Simulation summary

formula  space group  case  functional  result
Au4Cd10As  R3m, #160  (0001) facet  r2SCAN  surface formation energy 0.42 J/m²
Ti2C  Fd-3m, #227  -  r2SCAN  minimum over directions of the phonon-limited resistivity ρ at 300 K (r2SCAN, with SOC correction if any) 27.22 μΩ·cm